Q: What does DD-r²SCANH with spin-orbit coupling give for CsFO$_3$W (P-6, No. 174)?
A: The theoretical energy band gap is 5.76 eV.

Task: estimate the HSE06 result for Y2Ti3O7S2 (Cmc21).
Answer: theoretical energy band gap 2.01 eV

Q: What does GW (G₀W₀@r²SCAN) give for Be$_2$C$_3$Si$_2$ (P4$_2$/nmc, No. 137)?
A: The theoretical energy band gap is 1.93 eV.

Q: What does HSE06+D3 give for CsK$_2$Sb (potassium cesium antimonide) (Fm-3m, No. 225)?
A: The theoretical energy band gap is 2.03 eV.
When CsK2Sb (Fm-3m) is measured, the band gap is 1.0 eV (cubic, p-type photocathode).